1. Rb2Mn(SeO4)2·6H2O (P21/c): r2SCAN+U magnetic moment at the Mn site 4.27 Bohr magnetons